Calculated properties

Cu₂GaScO₄ (P-3m1, #164), In incorporated on the Ga sublattice, 1 in 4 by GGA-PBEsol → calculated largest energy gap near the Fermi level 0.947 eV, calculated energy gap between occupied and unoccupied states 0.947 eV
InAlN₂ (R3m, #160) by HSE06@PBE → calculated largest energy gap near the Fermi level 1.812 eV, calculated energy gap between occupied and unoccupied states 1.812 eV; vs observed: Al0.5In0.5N (alloy, wurtzite, P63mc): optical gap 2.56 eV (film, sputtered on sapphire, degenerate n-type 10^20-10^21 cm-3, Burstein-Moss shifted)
YSc₃O₆ (R3, #146), neutral Y vacancy, 40-atom cell by GGA-PBEsol → calculated largest energy gap near the Fermi level 4.037 eV, calculated energy gap between occupied and unoccupied states 0.060 eV
MoSeTe (P-6m2, #187), Br incorporated on the Se sublattice, 1 in 8 by LDA → calculated largest energy gap near the Fermi level 0.387 eV, calculated energy gap between occupied and unoccupied states 0.000 eV
cubic BaSnO3 (Pm-3m) by HSE06@PBE → calculated largest energy gap near the Fermi level 2.610 eV, calculated energy gap between occupied and unoccupied states 2.610 eV; vs observed: band gap 3.1 eV (perovskite)
6H-SiC (P6₃mc, #186), neutral C vacancy (site 1 of 3), 48-atom cell by HSE06@PBE → calculated largest energy gap near the Fermi level 1.423 eV, calculated energy gap between occupied and unoccupied states 0.403 eV; vs observed: undoped SiC (6H, P63mc): band gap 2.9 eV (300 K, indirect)
InGaAl₂Sb₄ (P-4m2, #115), Ge incorporated on the Sb sublattice (next to 2 Al and 2 In), 3.12% Ge by GGA-PBE → calculated largest energy gap near the Fermi level 0.269 eV, calculated energy gap between occupied and unoccupied states 0.000 eV
LuH₃O₃ (P6₃, #173), La incorporated on the Lu sublattice, 1 in 4 by HSE06@PBE → calculated largest energy gap near the Fermi level 5.688 eV, calculated energy gap between occupied and unoccupied states 5.688 eV
GaSe, Si incorporated on the Ga sublattice in a sheet, 1 in 18 by GGA-PBE → calculated largest energy gap near the Fermi level 1.567 eV, calculated energy gap between occupied and unoccupied states 0.000 eV
GeSi₄ (Cm, #8), neutral Si vacancy (site 7 of 8), 30-atom cell by BLYP → calculated largest energy gap near the Fermi level 0.264 eV, calculated energy gap between occupied and unoccupied states 0.000 eV; vs observed: Si0.8Ge0.2 (alloy, amorphous): optical gap 1.62 eV (film, hydrogenated (a-Si1-xGex:H), glow discharge)
TlSbO2 (P4mm), under -2.25% of biaxial strain in the (001) plane (on the ordered crystal's own axes) by r²SCAN+rVV10 → calculated largest energy gap near the Fermi level 1.342 eV, calculated energy gap between occupied and unoccupied states 1.342 eV
GaSc2Al3N6 (Amm2), C substituting for N (site 1 of 6), 1 in 12 by GGA-PBEsol → calculated largest energy gap near the Fermi level 1.177 eV, calculated energy gap between occupied and unoccupied states 0.000 eV